According to binary-encounter-Bethe (BEB) theory on Hartree-Fock orbitals with an ωB97M-V threshold, gaseous SbPhCl2 (name: dichloro(phenyl)antimony) (remark: not checked against measurements) has a total EI cross section (70 eV) of 22.2 Å², a total EI cross section (100 eV) of 21.3 Å², a total EI cross section (200 eV) of 16.6 Å², a total EI cross section (500 eV) of 9.55 Å² and a total EI cross section (1000 eV) of 5.75 Å².

According to binary-encounter-Bethe (BEB) theory on Hartree-Fock orbitals with an ωB97M-V threshold, gaseous GeMe2(OMe)2 (name: dimethoxydimethylgermane) (remark: not checked against measurements) has a total EI cross section (70 eV) of 17.0 Å², a total EI cross section (100 eV) of 16.9 Å², a total EI cross section (200 eV) of 13.7 Å², a total EI cross section (500 eV) of 8.12 Å² and a total EI cross section (1000 eV) of 4.95 Å².

At the binary-encounter-Bethe (BEB) theory on Hartree-Fock orbitals with an ωB97M-V threshold level, gaseous RuOBr4 (name: tetrabromooxoruthenium) (remark: not checked against measurements; Hartree-Fock's electronic state may differ from DFT's) shows a total EI cross section (70 eV) of 19.8 Å², a total EI cross section (100 eV) of 19.1 Å², a total EI cross section (200 eV) of 14.9 Å², a total EI cross section (500 eV) of 8.64 Å² and a total EI cross section (1000 eV) of 5.22 Å².

At the binary-encounter-Bethe (BEB) theory on Hartree-Fock orbitals with an ωB97M-V threshold level, gaseous GaCl2(NHtBu) (name: (tert-butylamido)dichlorogallium) (remark: not checked against measurements) shows a total EI cross section (70 eV) of 20.8 Å², a total EI cross section (100 eV) of 20.4 Å², a total EI cross section (200 eV) of 16.3 Å², a total EI cross section (500 eV) of 9.76 Å² and a total EI cross section (1000 eV) of 6.00 Å².